According to r2SCAN+rVV10, a single Ge adatom on Ge(100)-(2×1), with one H on each dimer atom has a closest Ge separation at the diffusion saddle point (lowest-barrier hop) of 2.34 Å, a height h at the TS of the most favorable hop, above the top atom of the clean surface of -0.36 Å, a Bader partial charge at the lowest-barrier hop's transition state of 0.12 e and a size of the adatom's Hirshfeld spin moment at the activated state of the easiest hop of 0.00 μ_B.